Simulation summary

r2SCAN predicts that LiZrCoSi in F-43m has a volume per atom of 13 Å^3/atom.